Simulation summary

1. CsCa₃O(001) slab (space group P4mm, No. 99): r2SCAN meta-GGA E_surf 0.09 J/m^2
2. CuAl₃PN₅(103) slab (space group P4̄2₁m, No. 113): r2SCAN+rVV10 E_surf 2.62 J/m^2
3. Th₅Ag₂Sb(103) slab (space group I4/mcm, No. 140): r2SCAN+rVV10 E_surf 1.37 J/m^2
4. Sc₂Hf₃Ge₄(010) slab (space group Pnma, No. 62): r2SCAN meta-GGA E_surf 1.36 J/m^2
5. K2Br (space group P63/mmc), (0001) surface: r2SCAN meta-GGA E_surf 0.21 J/m^2
6. MnSbS₂Br(100) slab (space group C2/m, No. 12): r2SCAN+rVV10 E_surf 0.40 J/m^2
7. Ca₄AuSb₂(310) slab (space group I4̄2d, No. 122): r2SCAN meta-GGA E_surf 0.62 J/m^2
8. Li7CuHf4O12 (space group P2), (110) surface: r2SCAN meta-GGA E_surf 0.96 J/m^2
9. ZrZn₂Al(112) slab (space group P4/mmm, No. 123): r2SCAN meta-GGA E_surf 1.89 J/m^2
10. YOF (space group Pnma), (101) surface: r2SCAN meta-GGA E_surf 0.97 J/m^2
11. T′-praseodymium cuprate(103) slab (space group I4/mmm, No. 139): r2SCAN+U+rVV10 (remark: may be polar) E_surf 1.40 J/m^2
12. MgAs₂(101) slab (space group I4₁22, No. 98): r2SCAN meta-GGA E_surf 0.74 J/m^2
13. ordered Ge₀.₅Si₀.₅(0001) slab (space group R3̄m, No. 166): r2SCAN meta-GGA E_surf 1.42 J/m^2
14. Ba₃Sn(PF₆)₈(011) slab (space group Amm2, No. 38): r2SCAN+rVV10 (remark: perhaps lowered by a distortion) E_surf 0.14 J/m^2
15. Ca₃In₄O₉(111̄) slab (space group C2/m, No. 12): r2SCAN+rVV10 E_surf 1.56 J/m^2
16. MgRhSn₂(100) slab (space group P2₁/c, No. 14): r2SCAN meta-GGA E_surf 0.55 J/m^2
17. LiHfAl₂(110) slab (space group Fm3̄m, No. 225): GGA-PBEsol E_surf 1.29 J/m^2
18. TlCoRhO₄(001) slab (space group Pnma, No. 62): r2SCAN meta-GGA E_surf 0.24 J/m^2
19. CaPtGa₂(041) slab (space group Cmcm, No. 63): r2SCAN meta-GGA E_surf 1.04 J/m^2
20. yttrium molybdate(010) slab (space group C2/c, No. 15): r2SCAN meta-GGA E_surf 0.48 J/m^2
21. Mg11Zn4TiS16 (space group Fmm2), (011) surface: r2SCAN meta-GGA E_surf 0.48 J/m^2
22. Tm₃AlO₆(213̄1) slab (space group R3̄, No. 148): r2SCAN meta-GGA (remark: may be polar) E_surf 1.46 J/m^2
23. LuGaO₃(112̄0) slab (space group P6₃cm, No. 185): r2SCAN meta-GGA E_surf 1.03 J/m^2
24. LaSCl (space group P21/c), (100) surface: r2SCAN+rVV10 E_surf 0.41 J/m^2
25. Y₅Ge₃C(101̄2) slab (space group P6₃/mcm, No. 193): r2SCAN meta-GGA E_surf 1.03 J/m^2
26. γ-bismuth tungstate(131) slab: r2SCAN meta-GGA (remark: may be polar) E_surf 1.08 J/m^2
27. Sr3Ga2Ge4O14 (space group P321), (02-21) surface: GGA-PBEsol E_surf 1.11 J/m^2
28. BaBr2F8 (space group I-4), (100) surface: r2SCAN meta-GGA E_surf 0.66 J/m^2
29. NiPt₃Si₄(111̄) slab (space group Pm, No. 6), non-spin-polarized: r2SCAN meta-GGA E_surf 1.39 J/m^2
30. Eu₂Te₄O₁₁(001) slab (space group C2/c, No. 15): r2SCAN meta-GGA E_surf 0.29 J/m^2
31. LiCa2Cl5 (space group P-1), (001) surface: r2SCAN+rVV10 E_surf 0.12 J/m^2
32. MnO (space group I-4m2), (213) surface: r2SCAN meta-GGA (remark: may be polar) E_surf 1.23 J/m^2